{"compound": "clean (-111)-oriented slab of monoclinic HfO2", "system": "ligand transfer O* + COCl2 → O-COCl* + Cl*, which hands Cl to a top Hf atom (originally bonded to 6 O), lateral cell area of 1.31 nm²", "method": "r²SCAN+rVV10", "remark": "the saddle may be that of another motion", "Cl-Hf distance at the transition state (a bond that the reaction forms) [Å]": 3.35, "C-O distance at the transition state (a bond that the reaction forms) [Å]": 2.32, "C-Cl distance at the transition state (a bond that the reaction breaks) [Å]": 1.75, "lower bound on the transition state's imaginary frequency [cm-1]": 99}